Calculated properties

We ran DFT (LDA) on rutile-structured TiO2 with Ti-site co-substitution of 4 Mg and 8 Ta per 12-f.u. supercell (lowest arrangement found, stress-free, space group P42/mnm, the ideal rutile cell's axes a ≤ b) (remark: not checked against measurements) and found that its a is 4.688 Å, its b-axis length is 4.688 Å, its c-axis length is 3.038 Å and its V/Z is 33.39 Å^3.
When layered hexagonal GaN doped with 16.7 cat% Lu, held flat (clamped to the wurtzite phase's (0001) plane at -3% biaxial strain, one quasi-random Ga40Lu8N48 cell) is calculated with DFT (LDA) (remark: not checked against measurements), the lattice constant a is 3.141 Å and the unit-cell parameter c is 5.751 Å.
We ran r2SCAN+rVV10 on wurtzite-type GaN with scandium substituted on 33.3% of the cation sites ((0001) film at -3% biaxial strain, one quasi-random Ga32Sc16N48 cell) (remark: not checked against measurements) and found that its lattice constant a is 3.200 Å and its unit-cell parameter c is 5.346 Å.
When the layered hexagonal polymorph of Al0.75Sc0.25N (kept unbuckled) containing 2.08% magnesium in its cation sublattice and 2.08% oxygen in its anion sublattice (stress-free, one quasi-random Al35Sc12MgN47O cell) is calculated with r2SCAN+rVV10 (remark: not checked against measurements), the lattice constant a is 3.397 Å and the unit-cell parameter c is 4.252 Å.